a-InGaZnO4 (cooling rate 3 K/ps), Ga atom (bonded to 4 O at 1.80 to 1.87 Å), defect-free, quenched sample 3 / DFT-r2SCAN (remark: such values missed their lab check; a learned potential made the glass; the sign means little, as η is near 1) / C_Q(⁷¹Ga) -12.8 MHz / EFG asymmetry parameter η 0.97